Computed values

Crystal	Space group	Case	Functional	Remark	Result
RuVNb$_{4}$	#123	-	HSE06 hybrid DFT	-	calculated bandgap energy 0.00 eV
Ga$_{2}$InBP$_{4}$	#160	(0001) in-plane biaxial strain of +1%, no out-of-plane cell relaxation	r2SCAN meta-GGA	-	mean distance to the closest neighbouring atom 2.255 Å; shortest B–neighbor distance in the first coordination shell 1.958 Å; largest B–ligand distance in the first coordination shell 1.958 Å
Ir$_{4}$ScY$_{3}$	#123	-	DFT (PBEsol)	-	average volume per atom 18.5 Å^3/atom
CsLaS2	P63/mmc	on the lattice of CsTbS2	DFT (PBEsol)	-	lowest zone-center optical phonon frequency (negative if imaginary) 45.28 1/cm
NiCoGe2Si2	R3m	-	SevenNet-l3i5 (machine-learned potential)	-	G$_{Hill}$ 27.42 GPa; Young's modulus (Voigt–Reuss–Hill average) 77.13 GPa; C11 181.1 GPa; C12 123.8 GPa; C13 114.5 GPa; C33 169.9 GPa
Pd$_{3}$Zr$_{2}$Si	#166	-	PBEsol+SOC	-	D(E) averaged from about 0.2 eV below to about 0.2 eV above E$_{F}$ 1.401 states/eV per atom
CdCu$_{2}$Sr$_{2}$O$_{2}$Se$_{2}$	#139	-	MACE-MPA-0 (machine-learned potential)	without LO-TO splitting	highest phonon wavenumber at q = 0 (without LO–TO splitting) 580 1/cm
SnSrN$_{2}$	#122	-	DFT (PBEsol)	doubtful	one-third of the trace of the high-frequency dielectric tensor 6.568; direction-averaged n(0) 2.563
HgTlRbS$_{2}$	#13	-	HSE06 hybrid DFT	-	enthalpy of formation -0.61 eV per atom
YIn	Cmcm	-	DFT (PBEsol)	-	D(E) averaged from about 0.2 eV below to about 0.2 eV above E$_{F}$ 1.093 states/eV per atom; mean magnitude of the group velocity on the Fermi surface 2.971 10⁵ m/s
WTi3CN	Amm2	-	PET-MAD-S 1.6 (machine-learned potential)	-	G$_{Hill}$ 104.2 GPa; Young's modulus (Voigt–Reuss–Hill average) 271.6 GPa; Poisson's ratio ν$_{H}$ in the Hill approximation 0.303; aggregate compressional wave velocity V$_{P}$ 6.853 km s⁻¹; transverse wave speed c$_{T}$ in a polycrystalline solid 3.640 km s⁻¹; Debye temperature Θ$_{D}$ from the average sound velocity 522.7 K
A15 AlV$_{3}$	-	under uniaxial strain of +1.5% in the [110] direction	DFT (PBEsol)	-	density ρ 5.555 g cm⁻³; mean distance to the closest neighbouring atom 2.378 Å; shortest V–neighbor distance in the first coordination shell 2.272 Å; largest V–ligand distance in the first coordination shell 2.969 Å; average transverse strain -0.637 %
ordered BaSi$_{0.5}$Ge$_{0.5}$	#38	-	DFT (PBEsol)	-	enthalpy of formation -0.57 eV per atom
ordered Ba$_{2}$CuAs$_{0.5}$P$_{0.5}$	#10	in the unit cell of Ba$_{4}$Au$_{2}$AsP	HISS	-	calculated bandgap energy 1.30 eV
AlSCl	#11	-	r2SCAN+D3(BJ)	-	lowest zone-center optical phonon frequency (negative if imaginary) 80.08 1/cm
ordered MgGe$_{2}$S$_{1.5}$Se$_{1.5}$	#8	-	r2SCAN meta-GGA	-	average volume per atom 21.1 Å^3/atom
Pt$_{2}$Si$_{2}$S$_{3}$O$_{3}$	#8	-	rVV10	-	average volume per atom 16.9 Å^3/atom
PdZr$_{2}$	#69	-	LDA (VWN)	-	D(E) averaged from about 0.4 eV below to about 0.4 eV above E$_{F}$ 0.741 states/eV per atom
AgYTeSe	#35	-	r2SCAN meta-GGA	-	density ρ 6.175 g cm⁻³; mean distance to the closest neighbouring atom 2.830 Å; lattice parameter a 9.458 Å; unit-cell parameter b 10.37 Å; cell length c 4.423 Å; average bond length from Se to its 5 closest atoms 2.863 Å
monoclinic In2STeSe	#9	-	DFT (PBEsol)	doubtful	harmonic average of the effective mass of holes over crystal directions 0.354 m0
ordered In$_{0.25}$Ga$_{0.25}$Al$_{0.5}$Sb	#111	-	DFT (PBEsol)	-	harmonic average of the effective mass of holes over crystal directions 0.090 m0; G$_{Hill}$ 27.10 GPa; Young's modulus (Voigt–Reuss–Hill average) 69.02 GPa; C11 76.34 GPa; C12 38.49 GPa
Cs2MoOF5	I4mm	-	PBEsol0	without LO-TO splitting	highest phonon wavenumber at q = 0 (without LO–TO splitting) 998 1/cm
ScLu$_{3}$B$_{8}$	#191	(11$\bar{2}$0) in-plane biaxial strain of +2%, no out-of-plane cell relaxation	r2SCAN+SOC	-	D(E) averaged from about 0.4 eV below to about 0.4 eV above E$_{F}$ 0.271 states/eV per atom; strain energy 12.71 meV atom⁻¹; mean in-plane normal stress in the tension-positive convention 8.935 GPa
AlAg$_{2}$Sr	#166	-	DFT (PBEsol)	without LO-TO splitting	highest phonon wavenumber at q = 0 (without LO–TO splitting) 266 1/cm